Task: estimate the r2SCAN+rVV10 result for the etch step *Ga + *NH + HCl(g) + H2O(g) → *Ga-Cl + *NH-H + H2O(g) (HCl splitting its H-Cl bond over Ga and NH, with H2O as the proton's relay) on GaN(10-10), with one F on each top Ga and one H on each top N (0.99 nm² cell) (remark: charges from the smooth valence density).
Answer: Bader charge of the reacting Ga atom at the transition state 1.76 e, Bader charge of the reacting N atom at the transition state -1.57 e, Bader charge of the reacting Cl atom at the transition state -0.65 e and Bader charge of the reacting O atom at the transition state -1.29 e

Q: What does r2SCAN ΔSCF on r2SCAN+rVV10 geometries give for an O atom (in C2H5OSb; bonded to C and Sb) of the adsorbed product of the step O-Sb(OEt)2* + H → O-Sb(OEt)* + EtOH (earlier: Sb(OEt)3 binds at O-H and loses OEt as EtOH) on α-cristobalite SiO2(101) with 4.9 single silanols per nm² (coverage 0.61 per nm²) (remark: not checked against measurements; the product may have lower forms)?
A: The initial-state part of the O 1s shift (relative to O bonded to C and Sb in gaseous Sb(OEt)3) is 0.41 eV.

Q: What does r²SCAN give for a Zn atom (bonded to 3 O; to 4 O without the defect; 2.32 Å from the defect) at an O vacancy (charge 0; the missing O was bonded to 1 In and 2 Zn; nearest metals Zn at 1.7 Å, In at 1.8 Å, Zn at 2.3 Å, Zn at 3.4 Å and Zn at 3.5 Å) in a-In-Zn-O (cation ratio In:Zn = 1:1) (remark: not checked against measurements; a learned potential made the glass; the structure isn't a minimum in HSE06; with the core hole its sign may differ)?
A: The initial-state Zn 1s binding-energy shift (relative to its element's mean in the defect-free film) is 0.96 eV and the initial-state Zn 1s binding-energy shift (relative to the same atom without the defect) is 0.91 eV.

Q: What does GGA-PBEsol give for rutile TiO2 with 1 La for Ti and 1 Cl for O in 16 formula units (lowest arrangement found, stress-free, space group Cm, the ideal rutile cell's axes a ≤ b) (remark: not checked against measurements; the rutile cell can't hold a distortion that may lower it; functionals disagree on whether it's polar; its symmetry isn't settled; undoped rutile TiO2 comes out much too soft; includes local shifts around the defects)?
A: The mean polar displacement of Ti along a is 0.092 Å, the mean polar displacement of Ti along b is 0.092 Å and the mean polar displacement of Ti along c is 0.012 Å.

Task: estimate the G0W0@ωB97X-D3(BJ)//ωB97X-D3(BJ) result for gaseous RhCl2Br (name: bromodichlororhodium) (remark: not checked against measurements; a ground state's spin is unsure).
Answer: binding energy of occupied level 7 (counted from the highest, with levels of like energy grouped) 12.9 eV, binding energy of occupied level 8 (counted from the highest, with levels of like energy grouped) 13.5 eV, binding energy of occupied level 9 (counted from the highest, with levels of like energy grouped) 14.0 eV, binding energy of occupied level 10 (counted from the highest, with levels of like energy grouped) 24.3 eV and binding energy of occupied level 11 (counted from the highest, with levels of like energy grouped) 25.1 eV

Task: estimate the PBEsol on HSE06 geometries result for Nb on Hf's site next to a vacancy of O in monoclinic HfO2 (P21/c) (charge -1, spin 1, on the O site with 4 Hf at a mean 2.20 Å, about C1 symmetry, nucleus: Hf with 7 O at 2.04 to 2.28 Å, 3.32 Å from the atom with the most spin) (remark: hardly checked against measurements for such a metal; the isotropic part lacks core polarization).
Answer: isotropic ¹⁷⁷Hf hyperfine coupling a 6.07 MHz and axial ¹⁷⁷Hf hyperfine coupling b (A∥ = a + 2b) -0.25 MHz

Task: estimate the ωB97M-V/SMD//B3LYP-D4 result for HF-mediated In–P bond scission in the InP model cluster In(OH)2(H2O)-PH2 in water (plus 2 explicit H2O, etchant conc. 1 M, route beginning with attachment of the incoming group to the metal) (remark: this method missed its lab check; includes the metal's uptake of water; the metal may hold too few waters).
Answer: Gibbs energy of the reactant complex relative to the separated reactants (25 °C) -14.0 kJ/mol, Gibbs energy of the first transition state relative to the separated reactants (H transfer, 25 °C) 64.8 kJ/mol, Gibbs energy of the first intermediate relative to the separated reactants (with the bond whole and no new group other than water on the metal, 25 °C) 20.0 kJ/mol, Gibbs energy of the second transition state relative to the separated reactants (In-F forms and In-O breaks, 25 °C) 42.3 kJ/mol, Gibbs energy of the second intermediate relative to the separated reactants (with the bond whole and a new group other than water on the metal, 25 °C) 5.2 kJ/mol and Gibbs energy of the third transition state relative to the separated reactants (In-P breaks, 25 °C) 8.9 kJ/mol

Q: What does r²SCAN give for a Zn atom (bonded to 5 O at 1.95 to 2.22 Å) in a-Ga-Zn-O (cation ratio Ga:Zn = 1:1) (pristine, quenched model 3) (remark: such values missed their lab check; a learned potential made the glass)?
A: The quadrupole coupling C_Q of ⁶⁷Zn is -14.6 MHz and the field-gradient asymmetry η is 0.34.

Task: estimate the LAK on r2SCAN geometries result for a Zn atom (bonded to 4 O; 2.50 Å from the defect) at interstitial H (charge +1; as a hydroxyl; nearest metals Zn at 2.5 Å, In at 2.6 Å, In at 2.7 Å, In at 3.1 Å and Zn at 3.1 Å) in amorphous In-Zn oxide (In:Zn = 2:1) (remark: such values missed their lab check; a learned potential made the glass; includes a lasting rearrangement of the glass).
Answer: quadrupole coupling C_Q of ⁶⁷Zn 23.4 MHz

Q: What does PBEsol on HSE06 geometries give for a substitutional vanadium impurity at the silicon site paired with interstitial carbon in 4H-SiC (4H polytype, charge +1, spin 1, on the quasi-cubic site of Si, about C3v symmetry, nucleus: C with 1 C at 1.32 Å and 1 V at 1.75 Å, part of the defect, 1.75 Å from the atom with the most spin) (remark: the ground state is unsure)?
A: The isotropic ¹³C hyperfine coupling a is 0.97 MHz, the axial ¹³C hyperfine coupling b (A∥ = a + 2b) is -7.62 MHz and the net spin on the atom (in its Voronoi cell) is 0.387 electrons.

Q: What does HSE06 give for near-interfacial O_i defect in an a-ZrO2/a-Al2O3 stack (distance to interface 1 = 5.3 Å, in a-ZrO2, CN(Zr) = 3 at q = +2, CN(Zr) = 3 at q = -2) (remark: one site in one model; a metastable level; the glass itself may hold the carrier; its depth differs with its charge; this method missed its lab check)?
A: The transition level above valence band of amorphous ZrO2 (+1/0) is 0.47 eV, the transition level below conduction band of amorphous ZrO2 (+1/0) is 4.59 eV, the transition level above valence band of amorphous Al2O3 (+1/0) is 0.49 eV and the transition level below conduction band of amorphous Al2O3 (+1/0) is 4.94 eV.

Q: What does LDA give for a bilayer of GaSe-type Ga2SSe (S-Ga-Ga-Se from the bottom) on GaSe in AbbA BccB stacking (stacking order: bottom → top, anions: uppercase, in-plane lattices: strained to match) (remark: not checked against measurements)?
A: The valence band maximum relative to the vacuum above is -5.574 eV and the conduction band minimum relative to the vacuum above is -3.970 eV.

Q: What does BEEF-vdW on rev-vdW-DF2 geometries give for an ordered monolayer of the carboxylic acid C13H26O2 (R-COOH → RCOO* + ½ H2, R = dodecyl) on bare WC(0001), ending in W (3.9 × 10¹⁴ molecules/cm², 2 per cell) (remark: not checked against measurements)?
A: The work function of the uncoated surface is 5.11 eV.

Q: What does transition-state theory with Eckart tunneling on r2SCAN-D4//ωB97X-D3(BJ) give for the gas-phase ligand exchange Hf(N(CH3)2)3Cp + SiH2Cl2 → Hf(N(CH3)2)2CpCl + SiH2ClN(CH3)2 (remark: not checked against measurements; overstated, as the saddle lies below the reactants)?
A: The log10 of the rate constant in cm³ molecule⁻¹ s⁻¹ (100 °C, high-pressure limit) is -19.7, the log10 of the rate constant in cm³ molecule⁻¹ s⁻¹ (200 °C, high-pressure limit) is -19.2, the log10 of the rate constant in cm³ molecule⁻¹ s⁻¹ (300 °C, high-pressure limit) is -18.9 and the log10 of the rate constant in cm³ molecule⁻¹ s⁻¹ (400 °C, high-pressure limit) is -18.6.

Task: estimate the r2SCAN on HSE06 geometries result for a substitutional magnesium impurity at the silicon site paired with a substitutional phosphorus impurity at the silicon site (MgSi–PSi) in β-Si3N4 (charge +1, spin 1, about C1 symmetry, nucleus: P with 4 N at 1.57 to 1.69 Å, part of the defect, 3.58 Å from the atom with the most spin).
Answer: net spin on the atom (in its Voronoi cell) 0.001 electrons

Task: estimate the r²SCAN result for an In atom (bonded to 5 O at 2.06 to 2.41 Å) in amorphous In2O3 (defect-free, quenched sample 6) (remark: such values missed their lab check, which had only other elements; a learned potential made the glass).
Answer: quadrupole coupling C_Q of ¹¹⁵In 231 MHz and field-gradient asymmetry η 0.10

Task: estimate the PBEsol on HSE06 geometries result for Ca on Al's site next to Ca on Al's site in wurtzite AlN (P63mc) (charge -1, spin 1/2, about Cs symmetry, nucleus: N with 4 Al at 1.88 to 1.91 Å, 2.89 Å from the atom with the most spin, mean of 2 alike).
Answer: isotropic ¹⁴N hyperfine coupling a 0.46 MHz, axial ¹⁴N hyperfine coupling b (A∥ = a + 2b) 1.12 MHz, quadrupole coupling eQVzz/h of ¹⁴N -0.33 MHz and net spin on the atom (in its Voronoi cell) 0.019 electrons

Q: What does harmonic transition-state theory on rev-vdW-DF2 give for the reaction Ni(CH3NC(CH3)NCH2)(Me-amd)* → Ni(Me-amd)* + CH3NC(CH3)NCH2* on Ni(111) (Me-amd: N,N'-dimethylacetamidinate) (remark: this method missed its lab check on barriers; the barrier may be too low, as DFT didn't follow the whole path; DFT didn't follow the whole path)?
A: The log10 of the forward rate constant in s⁻¹ (200 °C) is 4.6, the log10 of the forward rate constant in s⁻¹ (300 °C) is 6.4, the log10 of the forward rate constant in s⁻¹ (400 °C) is 7.7 and the log10 of the backward rate constant in s⁻¹ (300 °C, per site at unit coverages) is 6.2.

Task: estimate the DD-r2SCAN result for the carbon interstitial (C_i) in monoclinic ZrO2 (net magnetization 1 μB (q = +3), 0 μB (q = +2), metastable geometry for q = +2) (remark: one charge is never the lowest (negative U); the host also self-traps holes; such values missed their lab check).
Answer: emission width at 0 K (hole capture at charge +2) 0.72 eV

Task: estimate the r²SCAN result for a gallium monovacancy paired with the hydrogen interstitial (V_Ga–H_i) in zinc blende GaSb (charge -2, C3v symmetry, local vibrational mode: the highest of 2, mainly a stretch of Sb-H).
Answer: share of the mode's kinetic energy (on the defect's H) 0.99 and angle of the motion from a ⟨111⟩ direction (for the defect's H) 0 degrees

Task: estimate the DD-r2SCAN result for a boron substitutional paired with the hydrogen interstitial (B_C–H_i) in C (Fd-3m, No. 227) (μ_tot(q = 0) = 0 μB, μ_tot(q = -1) = 1 μB) (remark: the pair isn't bound at some charges; one vibration describes it poorly; from an extrapolated curve; such values missed their lab check).
Answer: Huang Rhys factor (charge -1, from the geometry of charge 0) 21

Task: estimate the r²SCAN result for Ir interstitial in a-Sc2O3 (most stable site in each amorphous cell, cell-averaged) (remark: not checked against measurements; a learned potential made the glass).
Answer: transition level above valence band (+3/+2) 1.75 eV, transition level above valence band (+2/+1) 1.83 eV and transition level above valence band (+1/-1) 2.75 eV

Q: What does GGA-PBEsol give for the open [1-100] step on the (0001) surface of Ti (P6_3/mmc, No. 194) (1 ML high, unreconstructed) (remark: the same calculation in r2SCAN+rVV10 missed its lab check)?
A: The ratio of step energies (this one's per length to that of the close-packed steps (A and B in turn)) is 1.23 and the step formation energy per length (extrapolated to an isolated step from terraces 2.9 to 8.0 Å wide) is 95.1 meV/Å.

Task: estimate the RPBE//rev-vdW-DF2 result for the surface reaction CCHCHCHCO_ads → CHCHCHC_ads + CO_ads over Pt(111) (remark: not checked against measurements).
Answer: reaction energy (each species adsorbed separately) -0.60 eV

Task: estimate the r²SCAN result for an O atom (bonded to 1 Ga and 2 Zn; 3.53 Å from the defect) at an O vacancy holding one H (charge -1; as H on metal; the missing O was bonded to 2 Ga and 1 Zn; nearest metals Ga at 1.4 Å, Ga at 1.6 Å, Zn at 1.7 Å, Zn at 3.2 Å and Zn at 3.3 Å) in a-Ga-Zn-O (cation ratio Ga:Zn = 1:5) (remark: such values missed their lab check; a learned potential made the glass; it may ionize in a larger cell; metals trap two of the electrons, and in HSE06 such forms are almost never as stable as charge +1).
Answer: quadrupole coupling C_Q of ¹⁷O 5.26 MHz and field-gradient asymmetry η 0.28

Q: What does r2SCAN+rVV10 give for the TiN/o-HfO2/TiN stack in short circuit ((001)-oriented Pca2_1 film, Ti-terminated (111) electrodes) (8 cation planes thick, rock-salt TiN strained to fit the film, abrupt single-domain model, polarization counted from cubic fluorite, with 1/2 O added for each outermost cation at its top interface, polarized toward the top interface) (remark: not checked against measurements)?
A: The out-of-plane polarization in the film's middle as a share of the bulk's is 95 %.

Task: estimate the r2SCAN+rVV10//rev-vdW-DF2 result for HCOO on Ru(0001) + 3.1 Me-amd/nm² precoverage (1.59 nm² cell, Me-amd: N,N'-dimethylacetamidinate) (remark: the same calculation in rev-vdW-DF2 missed its lab check on clean surfaces; the clean surface's cell may differ in width).
Answer: change in adsorption energy from the clean surface (positive if weaker) 0.18 eV

Task: estimate the r2SCAN+rVV10 result for one H2O molecule in a-La2Hf2O7 (static geometry at the minimum-energy site of one simulation cell, centre 2.39 Å from the closest atom of the guest-free glass, closest contact H···O = 1.41 Å) (remark: a learned potential made the glass; for the intact gas, which may also react with the glass; a lower site may be missing).
Answer: harmonic wavenumber of the guest with the glass held still (highest mode) 3240 cm-1, harmonic wavenumber of the guest with the glass held still (2nd highest mode) 2060 cm-1, harmonic wavenumber of the guest with the glass held still (3rd highest mode) 1590 cm-1, harmonic wavenumber of the guest with the glass held still (4th highest mode) 1290 cm-1, harmonic wavenumber of the guest with the glass held still (5th highest mode) 900 cm-1 and harmonic wavenumber of the guest with the glass held still (6th highest mode) 760 cm-1

Task: estimate the PBEsol on r2SCAN+rVV10 geometries result for wurtzite Al0.67Sc0.33N(0001) grown on W(110) and capped with Al(111), under short-circuit conditions (8 cation planes thick, ordered alloy with zigzag chains of the rarer cation, bcc W and fcc Al strained to fit the film, abrupt single-domain model, polarized toward the top interface) (remark: not checked against measurements).
Answer: out-of-plane electric field in the film (negative if it opposes the polarization) 1.0 MV/cm

Q: What does ωB97M-V/SMD//B3LYP-D4 with no outer waters give for the aqueous equilibrium [Co(NO3)2(H2O)3] + NO3⁻ ⇌ [Co(NO3)3(H2O)3]⁻ (ligand, in any protonation state: nitrate) (remark: this method missed its lab check; the method's mean absolute error on like measurements is 9.3 log units)?
A: The log10 of the binding constant at 25 °C is -0.6 and the standard Gibbs energy of reaction at 25 °C is 3.2 kJ/mol.

Q: What does HSE06 on r2SCAN+rVV10 geometries give for P21/c Hf0.25Zr0.75O2 with 6.25% of the cations replaced by Sr, charge-balanced by O vacancies at 3.12% site concentration (stress-free, Zr23Hf7Sr2O62 SQS supercell, one configuration) (remark: not checked against measurements)?
A: The energy relative to the polar Pca21 phase is -39.8 meV per formula unit.

Q: What does r²SCAN give for Cu on Ti's site in anatase TiO2 (I41/amd) (net spin 4 μB at charge +1 and 3 μB at charge 0) (remark: the same atoms are lower as another defect; the host also self-traps holes; such energies were too low in their lab check)?
A: The vertical photoionization energy (hole release from charge +1) is 0.98 eV.